DFT results

Cu3AgCd2Ge2Te8 (C2) was studied in DFT-PBEsol, where its crystallographic density D_x equals 6.087 g cm⁻³, its mean nearest-neighbour distance equals 2.596 Å, its unit cell dimension a equals 8.752 Å, its b-axis length equals 12.00 Å, its c-axis length equals 8.778 Å and its conventional unit cell angle β equals 90.03 °. A sheet of W2S3Te (Cm) (1 layer) was studied in MACE-MPA-0+D3(BJ) (machine-learned potential), where its formation energy from the elements equals -0.6 eV per atom. PtAgCuAl9 (P4mm) was studied in r2SCAN+rVV10, where its density of electronic states g(E) within roughly 0.4 eV on either side of the Fermi level equals 0.282 states/eV per atom. CaScSe2 (R-3m) was studied in DFT-PBEsol, where its Θ_D (elastic) equals 367.2 K. Ru3PtZn (C2/c) was studied in hybrid DFT (HSE06), where its formation energy from the elements equals 0.0 eV per atom. Within DFT (r2SCAN), Cu substituting for Cd in Mg2CdZnTe4 (I-42m) (1 in 4) is found to have a unit cell dimension a of 6.370 Å, a c-axis length of 25.37 Å, an average of the 4 shortest interatomic distances from the doping site of 2.633 Å and a relative change in mean atomic volume of -1.916 %. Within HISS, the neutral point defect V_Se in TeSe2 (C2) (cell size N_atoms = 24) is found to have a calculated widest band gap in the vicinity of the Fermi level of 1.037 eV and a calculated ε(lowest unoccupied) − ε(highest occupied) of 1.037 eV. Within DFT (r2SCAN), a (1 1 0) slab of silver astatide (AgAt) (F-43m) (11.7 Å thick layer) (remark: doubtful: the cells may differ in a second way, such as a distortion that only some of them made, so their differences needn't come from the stated change) is found to have a calculated bandgap energy of 1.3 eV.